Computed values

compound	symmetry	case	theory	remark	substitution energy [eV]
Al1 As2 Ga4 In1 P4	Cm	Si substituting for P (Si_P) (next to 1 Al and 3 Ga), site fraction 1/12	GGA-PBEsol	-	1.74
1H-CaAlSi	-	Ge incorporated on the Si sublattice ($\mathrm{Ge_{Si}}$), 1 in every 8 substituted	GGA-PBEsol	doubtful: it includes the strain energy of another functional's geometry	-0.17
hexagonal NaBeAs	P6$_3$/mmc	B incorporated on the Be sublattice ($\mathrm{B_{Be}}$), 1 in every 8 substituted	MS2	doubtful: it includes the strain energy of another functional's geometry	2.11
rhombohedral RuIr	R$\bar{3}$m	Ag incorporated on the Ir sublattice ($\mathrm{Ag_{Ir}}$), 1 in every 16 substituted	MACE-MPA-0 (machine-learned potential)	-	1.86
mitrofanovite Pt$_3$Te$_4$	-	P incorporated on the Te sublattice ($\mathrm{P_{Te}}$) (site 2 of 2), 1 in every 16 substituted	LDA	doubtful: it includes the strain energy of another functional's geometry	0.55
rhombohedral silver indium telluride	R$\bar{3}$m	Hg incorporated on the In sublattice ($\mathrm{Hg_{In}}$), 1 in every 7 substituted	MACE-MPA-0 (machine-learned potential)	-	0.67
In3GaS6	R3	Sn substituting for In (site 3 of 3), 1 in 9	MACE-MPA-0 (machine-learned potential)	-	0.49
triclinic Ga$_2$AlSb$_3$	P1	Zn incorporated on the Ga sublattice ($\mathrm{Zn_{Ga}}$) (site 2 of 4), 1 in every 8 substituted	SevenNet-l3i5 (machine-learned potential)	-	0.02
rhombohedral Li$_4$Au$_2$GaPb	R3m	In incorporated on the Pb sublattice ($\mathrm{In_{Pb}}$), 1 in every 4 substituted	PBE+D3	-	-0.49
NaNbO3	R3c	Li substituting for Na, 1 in 8	PET-MAD-S 1.6 (machine-learned potential)	-	-0.03
cubic ZrNi$_2$	Fd$\bar{3}$m	Co incorporated on the Ni sublattice ($\mathrm{Co_{Ni}}$), 1 in every 16 substituted	GGA-PBEsol	-	0.07
Mg2SnSiO6	R3	Ga substituting for Si, 1 in 4	LDA	doubtful: it includes the strain energy of another functional's geometry	4.98